First-principles data

MACE-MPA-0 (machine-learned potential) run on Rb2TaNbO6 (Imm2) (remark: without LO-TO splitting) finished: maximum zone-center phonon frequency (no LO-TO splitting) = 842 cm⁻¹
r2SCAN meta-GGA run on CdGaBiSe (R3m) (remark: without LO-TO splitting) finished: maximum zone-center phonon frequency (no LO-TO splitting) = 216 cm⁻¹